DFT results

Compound & Case & Functional & Remark & Result \\
\hline
(112) slab of tetragonal MoSi₂ with one Ge atom substituted at the Mo site 1.1 Å below its Si-terminated surface & Ge moves off-site on relaxation & BEEF-vdW on rescaled rev-vdW-DF2 geometries & the same calculation in rev-vdW-DF2 missed its lab check on pure metals; metastable, as the impurity lies lower away from the site & E_f(Ge_Mo) with respect to solid Ge and Mo 2.71 eV; ΔE_seg (this site minus the equivalent site at 5.0 Å depth) -1.89 eV \\
one Sn atom filling a single Si vacancy in the uppermost plane of the Co/Si-terminated CoSi₂ (110) facet & - & RPBE on rescaled rev-vdW-DF2 geometries & the same calculation in rev-vdW-DF2 missed its lab check on pure metals & Sn-for-Si substitution energy vs. α-Sn(s) and Si(s) 0.03 eV; ΔE_seg (this site minus the equivalent site at 3.8 Å depth) -1.68 eV \\
Zn_Pd defect 1.9 Å below the Pd(100) surface & - & r2SCAN+rVV10 on rescaled rev-vdW-DF2 geometries & the same calculation in rev-vdW-DF2 missed its lab check on pure metals & E_f(Zn_Pd) with respect to solid Zn and Pd -1.64 eV; ΔE_seg (this site minus the equivalent site at 3.9 Å depth) -0.06 eV \\
Ti in place of one Ru atom 0.2 Å below the Ru/Si-terminated CsCl-type RuSi(110) surface & - & BEEF-vdW on rescaled rev-vdW-DF2 geometries & the same calculation in rev-vdW-DF2 missed its lab check on pure metals & E_f(Ti_Ru) with respect to solid Ti and Ru 0.03 eV; ΔE_seg (this site minus the equivalent site at 4.2 Å depth) -1.01 eV \\
As in place of one Ir atom in the top plane of the Ir(111) surface & As relaxes off the site & rev-vdW-DF2 & this method missed its lab check on pure metals & substitutional impurity formation energy (μ_As set by gaseous AsH₃ minus 3/2 H₂, μ_Ir by bulk solid Ir) -1.08 eV; ΔE_seg (this site minus the equivalent site at 4.4 Å depth) -1.83 eV \\
Zn substituting for one Al atom in the top layer of Al/Rh-terminated RhAl(110) & - & RPBE on rescaled rev-vdW-DF2 geometries & the same calculation in rev-vdW-DF2 missed its lab check on pure metals & E_f(Zn_Al) with respect to solid Zn and Al 0.83 eV; ΔE_seg (this site minus the equivalent site at 4.3 Å depth) -0.26 eV \\
Sb_Al in the topmost plane of θ-CuAl₂(001) (Al termination) & - & RPBE on rescaled rev-vdW-DF2 geometries & the same calculation in rev-vdW-DF2 missed its lab check on pure metals & substitutional impurity formation energy (μ_Sb set by gaseous SbH₃ minus 3/2 H₂, μ_Al by bulk solid Al) -1.36 eV; ΔE_seg (this site minus the equivalent site at 4.7 Å depth) -1.28 eV \\
Ge substituting for one Al atom in the top layer of Al/Ni-terminated NiAl(110) & - & r2SCAN+rVV10 on rescaled rev-vdW-DF2 geometries & the same calculation in rev-vdW-DF2 missed its lab check on pure metals & E_f(Ge_Al) with respect to solid Ge and Al 0.26 eV; ΔE_seg (this site minus the equivalent site at 4.2 Å depth) -0.84 eV \\
Mg in place of one Co atom 4.3 Å below the Co/Si-terminated CoSi(100) surface & - & r2SCAN+rVV10 on rescaled rev-vdW-DF2 geometries & the same calculation in rev-vdW-DF2 missed its lab check on pure metals; the slab may have a lower magnetic state; the clean slab may be magnetic & substitution energy ΔE_sub (Mg source: solid Mg, Co sink: bulk ferromagnetic Co) 2.31 eV \\
substitutional Cl on the Si site 2.8 Å below the Si/Ti-terminated C54-TiSi₂(131) surface & indices refer to a cell with a < b < c & RPBE on rescaled rev-vdW-DF2 geometries & the same calculation in rev-vdW-DF2 missed its lab check on pure metals & substitutional formation energy E_f (μ_Cl from gaseous HCl minus 1/2 H₂, μ_Si from bulk solid Si) 2.35 eV; ΔE_seg (this site minus the equivalent site at 4.6 Å depth) 0.06 eV \\
substitutional H at a top-layer Si site of the Si-terminated tetragonal WSi₂(112) surface & H sits at the side of the vacancy, whose formation is included & r2SCAN+rVV10 on rescaled rev-vdW-DF2 geometries & the same calculation in rev-vdW-DF2 missed its lab check on pure metals & substitution energy (H taken from gaseous ½ H2, Si returned to solid Si) 0.39 eV; ΔE_seg (this site minus the equivalent site at 4.4 Å depth) -1.85 eV \\
N-substituted Pt(111) (one host atom replaced in the top layer) & N moves off-site on relaxation & BEEF-vdW on rescaled rev-vdW-DF2 geometries & the same calculation in rev-vdW-DF2 missed its lab check on pure metals; metastable, as a structure with a displaced host atom lies lower & substitutional impurity formation energy (μ_N set by gaseous NH₃ minus 3/2 H₂, μ_Pt by bulk solid Pt) 2.36 eV; ΔE_seg (this site minus the equivalent site at 4.6 Å depth) -0.93 eV \\
W in place of one Ru atom 4.6 Å below the Ru(10-10) surface & - & rev-vdW-DF2 & this method missed its lab check on pure metals & E_f(W_Ru) with respect to solid W and Ru -0.26 eV \\
Hf_Al defect 2.4 Å below the Al(111) surface & - & rev-vdW-DF2 & this method missed its lab check on pure metals & E_f(Hf_Al) with respect to solid Hf and Al -0.91 eV; ΔE_seg (this site minus the equivalent site at 4.7 Å depth) 0.23 eV \\
N substituting for one Mo atom 4.0 Å beneath the stepped Mo(321) surface & N moves off-site on relaxation & RPBE on rescaled rev-vdW-DF2 geometries & the same calculation in rev-vdW-DF2 missed its lab check on pure metals & substitutional impurity formation energy (μ_N set by gaseous NH₃ minus 3/2 H₂, μ_Mo by bulk solid Mo) 2.72 eV \\
substitutional I at a top-layer Si site of the Si-terminated Mo₃Si(110) surface & - & RPBE on rescaled rev-vdW-DF2 geometries & the same calculation in rev-vdW-DF2 missed its lab check on pure metals & substitutional formation energy E_f (μ_I from gaseous HI minus 1/2 H₂, μ_Si from bulk solid Si) 0.39 eV; ΔE_seg (this site minus the equivalent site at 3.2 Å depth) -4.97 eV \\